DFT results

[ωB97X-D3(BJ)] transition state of the gas-phase ligand exchange Ir(acac)(cod) + Al(CH3)3 → Ir(CH3)(cod) + Al(acac)(CH3)2, singlet path, step 1 of 2; acac: acetylacetonate, cod: 1,5-cyclooctadiene: Al-O distance (bond that the reaction forms) = 1.96 Å, Al-O Mayer bond order (bond that the reaction forms) = 0.45
[ωB97X-D3(BJ)] intermediate of the gas-phase ligand exchange Rh(acac)(cod) + AlI3 → Rh(cod)I + Al(acac)I2, singlet, with both the old and the new bonds; acac: acetylacetonate, cod: 1,5-cyclooctadiene: Al-O distance (bond that the reaction forms) = 1.76 Å, Al-O Mayer bond order (bond that the reaction forms) = 0.84